DFT results

Q: What does B2GP-PLYP-D3(BJ)//ωB97X-D3(BJ) give for the gas-phase ion-pair formation e⁻ + SnCl4(NCMe) → SnCl3(NCMe)⁺ + Cl⁻ + e⁻ (NCMe: acetonitrile) (remark: not checked against measurements)?
A: The reaction threshold energy from thermochemistry at 0 K is 6.59 eV.

Task: estimate the r2SCAN-D4//ωB97X-D3(BJ) result for the gas-phase dissociative electron attachment e⁻ + AlMe(NCO) → Al(NCO)⁻ + CH3 (remark: not checked against measurements).
Answer: reaction threshold energy from thermochemistry at 0 K 1.25 eV

Task: estimate the CCSD(T)//ωB97X-D3(BJ) result for the gas-phase dissociative electron attachment e⁻ + Ge(NH2)4 → Ge(NH2)3 + NH2⁻ (remark: not checked against measurements).
Answer: reaction threshold energy from thermochemistry at 0 K 3.14 eV

Task: estimate the B2GP-PLYP-D3(BJ)//ωB97X-D3(BJ) result for gas-phase NH₂⁺ formation via e⁻ + WCl₅(NH₂) → WCl₅ + NH₂⁺ + 2e⁻ (remark: not checked against measurements).
Answer: reaction threshold energy from thermochemistry at 0 K 13.55 eV

Q: What does ωB97M-V//ωB97X-D3(BJ) give for gas-phase NH₂⁺ formation via e⁻ + GaCl(NH₂) → GaCl + NH₂⁺ + 2e⁻ (remark: not checked against measurements)?
A: The reaction threshold energy from thermochemistry at 0 K is 12.40 eV.

Task: estimate the PBE0-D3(BJ)//ωB97X-D3(BJ) result for the gas-phase ion-pair formation e⁻ + RhCp(CO)(PH3) → RhCp(CO)⁻ + PH3⁺ + e⁻ (remark: not checked against measurements).
Answer: reaction threshold energy from thermochemistry at 0 K 10.29 eV

Q: What does B2GP-PLYP-D3(BJ)//ωB97X-D3(BJ) give for the gas-phase dissociative ionization e⁻ + P(tBu)Cl2 → P(tBu)Cl⁺ + Cl + 2 e⁻ (remark: not checked against measurements)?
A: The reaction threshold energy from thermochemistry at 0 K is 11.22 eV.

Q: What does r2SCAN-D4//ωB97X-D3(BJ) give for dissociative electron attachment to gas-phase ReO₃Cl yielding Cl⁻ and ReO₃ (remark: not checked against measurements)?
A: The reaction threshold energy from thermochemistry at 0 K is 0.82 eV.

Task: estimate the r2SCAN-D4//ωB97X-D3(BJ) result for the gas-phase EI fragmentation pathway HfF₃(OH) + e⁻ → [HfF₃]⁺ + OH + 2e⁻ (remark: not checked against measurements).
Answer: reaction threshold energy from thermochemistry at 0 K 13.70 eV

Task: estimate the r2SCAN-D4//ωB97X-D3(BJ) result for the gas-phase dissociative ionization e⁻ + GeBr3I → GeBr3 + I⁺ + 2 e⁻ (remark: not checked against measurements).
Answer: reaction threshold energy from thermochemistry at 0 K 12.69 eV

Q: What does r2SCAN-D4//ωB97X-D3(BJ) give for the gas-phase dissociative electron attachment e⁻ + InH2(NEt2) → InH(NEt2)⁻ + H (remark: not checked against measurements)?
A: The reaction threshold energy from thermochemistry at 0 K is 1.31 eV.

Q: What does B2GP-PLYP-D3(BJ)//ωB97X-D3(BJ) give for the gas-phase ion-pair formation e⁻ + Co(SiCl3)(CO)3 → Co(CO)3⁺ + SiCl3⁻ + e⁻ (remark: not checked against measurements)?
A: The reaction threshold energy from thermochemistry at 0 K is 8.08 eV.

Q: What does PBE0-D3(BJ)//ωB97X-D3(BJ) give for the polar dissociation of an isolated TeO₂Br molecule to TeO₂⁺ and Br⁻ by electron impact (remark: not checked against measurements)?
A: The reaction threshold energy from thermochemistry at 0 K is 8.39 eV.

Q: What does r2SCAN-D4//ωB97X-D3(BJ) give for the VF₃⁻ + O dissociation channel of electron attachment to an isolated VOF₃ molecule (remark: not checked against measurements)?
A: The reaction threshold energy from thermochemistry at 0 K is 4.76 eV.

Q: What does ωB97M-V//ωB97X-D3(BJ) give for the gas-phase dissociative ionization e⁻ + MoO2Cl(NEtMe) → MoOCl(NEtMe) + O⁺ + 2 e⁻ (remark: not checked against measurements; a ground state's spin is unsure)?
A: The reaction threshold energy from thermochemistry at 0 K is 20.04 eV.

Task: estimate the PBE0-D3(BJ)//ωB97X-D3(BJ) result for the electron-induced loss of a singly charged chlorine cation from gas-phase WHCl₃ leaving neutral WHCl₂ and 2 free electrons (remark: not checked against measurements).
Answer: reaction threshold energy from thermochemistry at 0 K 17.25 eV

Task: estimate the B2GP-PLYP-D3(BJ)//ωB97X-D3(BJ) result for the gas-phase ion-pair formation e⁻ + Zr(SiMe3)Cl3 → Zr(SiMe3)Cl2⁺ (rearranged) + Cl⁻ + e⁻ (remark: not checked against measurements).
Answer: reaction threshold energy from thermochemistry at 0 K 7.92 eV

Task: estimate the ωB97M-V//ωB97X-D3(BJ) result for the gas-phase dissociative ionization e⁻ + MgF(NH2) → MgF + NH2⁺ + 2 e⁻ (remark: not checked against measurements).
Answer: reaction threshold energy from thermochemistry at 0 K 14.70 eV

Task: estimate the ωB97M-V//ωB97X-D3(BJ) result for the gas-phase dissociative ionization e⁻ + C2F5Br → CF2BrCF2 + F⁺ + 2 e⁻ (parent molecule: bromopentafluoroethane).
Answer: reaction threshold energy from thermochemistry at 0 K 22.72 eV

Task: estimate the ωB97M-V//ωB97X-D3(BJ) result for the gas-phase dissociative electron attachment e⁻ + SnMeI2 → SnI2 + CH3⁻ (remark: not checked against measurements).
Answer: reaction threshold energy from thermochemistry at 0 K 1.09 eV

Q: What does CCSD(T)//ωB97X-D3(BJ) give for the gas-phase DEA channel (CF₃)₂CO + e⁻ → CF₃CO + CF₃⁻ (parent molecule: hexafluoroacetone) (remark: not checked against measurements)?
A: The reaction threshold energy from thermochemistry at 0 K is 1.76 eV.

Q: What does CCSD(T)//ωB97X-D3(BJ) give for gas-phase OH⁺ formation via e⁻ + InF(OH)₂ → InF(OH) + OH⁺ + 2e⁻ (remark: not checked against measurements)?
A: The reaction threshold energy from thermochemistry at 0 K is 16.49 eV.

Q: What does PBE0-D3(BJ)//ωB97X-D3(BJ) give for the gas-phase dissociative ionization e⁻ + InCl2(OPh) → InCl(OPh) + Cl⁺ + 2 e⁻ (remark: not checked against measurements)?
A: The reaction threshold energy from thermochemistry at 0 K is 16.53 eV.

Q: What does PBE0-D3(BJ)//ωB97X-D3(BJ) give for the gas-phase dissociative ionization e⁻ + n-C5H12 → CH3CH2CH2CH2CH2 + H⁺ + 2 e⁻ (parent molecule: pentane)?
A: The reaction threshold energy from thermochemistry at 0 K is 17.79 eV.